DFT results

Crystal	Case	Theory	Remark	Result
selenium-doped SnO<sub>2</sub> (space group P42/mnm) with 3.12% of the oxygen substituted (1.7×10²¹ dopant atoms/cm³)	periodic array of neutral dopants, at the undoped r2SCAN lattice, site symmetry m, no spin-orbit coupling	TASK on r²SCAN geometries	not checked against measurements; another form is close in energy, and other methods may prefer it	dopant-induced energy shift of the lowest-lying state split from the valence-band edge -0.140 eV; share of the valence-band-edge spectral weight in the lowest split level 78 %; shift of the second-lowest VBM sublevel (doped − undoped) 0.694 eV; spectral weight of the second-lowest VBM-derived level 8 %
Zn<sub>2</sub>SnO<sub>4</sub> (P<sub>4122</sub>) with 12.5% In substitution for Zn (3.1×10²¹ cm⁻³)	periodic array of neutral dopants, site beside 4 O, at the undoped r2SCAN lattice, site symmetry 2, no spin-orbit coupling	LAK on r²SCAN geometries	not checked against measurements; another form is close in energy, and other methods may prefer it	dopant-induced energy shift of the lowest-lying state split from the valence-band edge -0.232 eV; share of the valence-band-edge spectral weight in the lowest split level 36 %; shift of the second-lowest VBM sublevel (doped − undoped) -0.002 eV; spectral weight of the second-lowest VBM-derived level 57 %
GaAs (F-43m) with Ca on 3.12% of the Ga sites (6.9×10²⁰ cm⁻³)	periodic array of neutral dopants, at the undoped r2SCAN lattice, no spin-orbit coupling	TASK on r²SCAN geometries	not checked against measurements	dopant-induced energy shift of the lowest-lying state split from the valence-band edge -0.581 eV; share of the valence-band-edge spectral weight in the lowest split level 7 %; shift of the second-lowest VBM sublevel (doped − undoped) 0.068 eV; spectral weight of the second-lowest VBM-derived level 91 %
Zn<sub>2</sub>SnO<sub>4</sub> (P<sub>4122</sub>) with 25% Ge substitution for Sn (3.1×10²¹ cm⁻³)	periodic array of neutral dopants, at the undoped r2SCAN lattice, no spin-orbit coupling	TASK on r²SCAN geometries	not checked against measurements	dopant-induced energy shift of the lowest-lying state split from the valence-band edge -0.030 eV; share of the valence-band-edge spectral weight in the lowest split level 20 %; shift of the second-lowest VBM sublevel (doped − undoped) 0.028 eV; spectral weight of the second-lowest VBM-derived level 51 %; doping-induced energy shift of the 3rd-lowest sublevel of the split valence band edge 0.090 eV; spectral weight of the third-lowest split valence-band-edge level 26 %